hybrid DFT (HSE06) run on tetragonal PdCr₂Te₄ [I4₁/amd], Cr-site Ti (TiCr), substituted fraction x = 1/8 finished: density of states N(E) averaged over approximately EF ± 0.4 eV = 0.369 states/eV per atom, spin polarization near EF = -11.45 %, total spin magnetic moment of the cell = 19.92 μ_B, maximum atom-resolved spin moment = 3.327 μ_B
hybrid DFT (HSE06) run on cubic Ti₆Rh₇Al₁₆ [Fm-3m] finished: density of states N(E) averaged over approximately EF ± 0.4 eV = 0.400 states/eV per atom
v2-sregTM run on tetragonal Ti₃IrRh₂ [P4/mmm], Ti-site vanadium (next to 8 Rh and 4 Ti), substituted fraction x = 1/12 finished: density of states N(E) averaged over approximately EF ± 0.4 eV = 0.993 states/eV per atom, spin polarization near EF = 2.34 %, maximum atom-resolved spin moment = 1.433 μ_B
v2-sregTM run on tetragonal CrPt₂Ni [P4/mmm], Cr-site W (WCr), with 12.5% tungsten finished: density of states N(E) averaged over approximately EF ± 0.4 eV = 1.020 states/eV per atom, spin polarization near EF = 37.61 %, total spin magnetic moment of the cell = 23.14 μ_B, maximum atom-resolved spin moment = 2.882 μ_B
hybrid DFT (HSE06) run on monoclinic Ti₅Mo₃C₂N₂ [C2] finished: density of states N(E) averaged over approximately EF ± 0.4 eV = 0.398 states/eV per atom
DFT (r2SCAN) run on UAs [Fm-3m], neutral U vacancy, 32-atom cell finished: density of states N(E) averaged over approximately EF ± 0.4 eV = 1.293 states/eV per atom, spin polarization near EF = 70.09 %, maximum atom-resolved spin moment = 2.293 μ_B
DFT (PBEsol) run on orthorhombic Mo₂Rh₅Co [Amm2], neutral N at an interstitial site (Nᵢ), 32-site supercell finished: density of states N(E) averaged over approximately EF ± 0.4 eV = 0.858 states/eV per atom, spin polarization near EF = 1.02 %, maximum atom-resolved spin moment = 0.744 μ_B
DFT (PBEsol) run on tetragonal Ca₂HfPt₄Ga₃ [P-4m2], neutral interstitial Hf (Hfᵢ), 30-site supercell finished: density of states N(E) averaged over approximately EF ± 0.4 eV = 0.493 states/eV per atom
r2SCAN+rVV10 run on tetragonal FeCoNi₄S₈ [I-4m2], neutral S vacancy (VS) (next to 1 Fe and 3 Ni), 28-site supercell (remark: doubtful) finished: density of states N(E) averaged over approximately EF ± 0.4 eV = 0.439 states/eV per atom, spin polarization near EF = -46.76 %, total spin magnetic moment of the cell = 5.58 μ_B, maximum atom-resolved spin moment = 3.188 μ_B
rev-vdW-DF2 run on tetragonal RhPt₈ [I4/mmm], Pt-site Ag (AgPt) (next to 11 Pt and 1 Rh), substituted fraction x = 1/24 (remark: doubtful: the average over energy may be far from the value at the Fermi level itself, and can even change the other way) finished: density of states N(E) averaged over approximately EF ± 0.4 eV = 1.553 states/eV per atom
rVV10 run on trigonal Hf₅S₃Se₅Te₂ [P3m1], Se-site I (ISe) (site 2 of 5), substituted fraction x = 1/15 finished: density of states N(E) averaged over approximately EF ± 0.4 eV = 0.259 states/eV per atom
DFT (PBEsol) run on tetragonal Ir₄Ni [I4/m] finished: density of states N(E) averaged over approximately EF ± 0.4 eV = 1.167 states/eV per atom
optPBE-vdW run on orthorhombic HfRhAl [Pnma], Al-site Zn (ZnAl), substituted fraction x = 1/8 finished: density of states N(E) averaged over approximately EF ± 0.4 eV = 0.486 states/eV per atom
DFT (r2SCAN) run on In2GaBSb4 [Pmm2], Cd substituting for In, 1 in 8 finished: density of states N(E) averaged over approximately EF ± 0.4 eV = 0.182 states/eV per atom
r2SCAN+SOC run on monoclinic HfTa₇C₈ [P2/m], neutral Ta vacancy (VTa) (site 2 of 5), 32-site supercell finished: density of states N(E) averaged over approximately EF ± 0.4 eV = 0.260 states/eV per atom
DFT-LDA run on tetragonal TaMn₂Ge [P4/mmm], Ge-site Ga (GaGe), with 25% gallium finished: density of states N(E) averaged over approximately EF ± 0.4 eV = 0.903 states/eV per atom, spin polarization near EF = -42.53 %, total spin magnetic moment of the cell = 4.499 μ_B, maximum atom-resolved spin moment = 0.631 μ_B
hybrid DFT (HSE06) run on rhombohedral La₂PTe [R3m] finished: density of states N(E) averaged over approximately EF ± 0.4 eV = 0.450 states/eV per atom
DFT (r2SCAN) run on monoclinic SrMg₃Cu [P2₁/m], neutral Sr vacancy (VSr), 60-site supercell finished: density of states N(E) averaged over approximately EF ± 0.4 eV = 0.512 states/eV per atom
DFT (PBEsol) run on tetragonal Au₂CuSnTe₄ [I-42m], neutral H at an interstitial site (Hᵢ), 32-site supercell finished: density of states N(E) averaged over approximately EF ± 0.4 eV = 0.344 states/eV per atom
DFT (PBEsol) run on orthorhombic Gd₃Ni₃Al₂Ga [Amm2] finished: density of states N(E) averaged over approximately EF ± 0.4 eV = 0.726 states/eV per atom, spin polarization near EF = -1.06 %, maximum atom-resolved spin moment = 6.815 μ_B, alloy formation enthalpy from the P-62m parent compounds GdNiAl and GdNiGa = -2.594 meV per atom
r2SCAN+rVV10 run on Co5NiS8 [F-43m], Cu substituting for Ni, 1 in 4 finished: density of states N(E) averaged over approximately EF ± 0.4 eV = 0.564 states/eV per atom
optB86b-vdW run on orthorhombic La₅Ru₂Zn [Fmmm] finished: density of states N(E) averaged over approximately EF ± 0.4 eV = 0.973 states/eV per atom
DFT (PBEsol) run on orthorhombic iron monoboride [Cmcm], Fe-site Mn (MnFe), substituted fraction x = 1/12 finished: density of states N(E) averaged over approximately EF ± 0.4 eV = 0.729 states/eV per atom, spin polarization near EF = -46.50 %, total spin magnetic moment of the cell = 14.27 μ_B, maximum atom-resolved spin moment = 1.688 μ_B
HSEsol run on orthorhombic Y₃Zn₂Al₃ [Cmcm] finished: density of states N(E) averaged over approximately EF ± 0.4 eV = 0.540 states/eV per atom